DFT results

compound	space group	theory	result
C₄H₈ClN	P2₁/c, No. 14	r2SCAN+rVV10	field gradient Vzz (N) 2.43 ×10²¹ V/m²; field gradient's asymmetry (N) 0.04; quadrupole coupling size (N) 1.20 MHz; highest NQR line (N) 0.911 MHz; field gradient Vzz (Cl) -2.31 ×10²¹ V/m²; field gradient's asymmetry (Cl) 0.80
Y₂Zr₃Ir₂ intermetallic	C2/m, No. 12	r2SCAN meta-GGA	resistivity times mean free path along worst axis 27.4 ×10⁻¹⁶ Ω m²
SnTe (tin telluride)	Pnma, No. 62	r2SCAN+rVV10	elastic constant (C11) 50.7 GPa; elastic constant (C12) 3.7 GPa; elastic constant (C13) 12.2 GPa; elastic constant (C22) 65.5 GPa; elastic constant (C23) 29.3 GPa; elastic constant (C33) 31.6 GPa
BaSnGe₃O₉	P6̄c2, No. 188	HSE06 hybrid DFT	theoretical least direct gap 5.00 eV; theoretical band gap with spin-orbit coupling 4.88 eV; theoretical least direct gap with spin-orbit coupling 4.99 eV